- KVSn3O8 [Cm, No. 8]: DFT (r2SCAN) maximum site-projected spin moment 1.840 Bohr magnetons
- Al2PAs [R3m, No. 160], under biaxial strain of +2.4% in the (0001) plane: PET-MAD-S 1.6 (machine-learned potential) lowest optical-branch frequency at the BZ center (negative for an imaginary mode) 91.54 cm^-1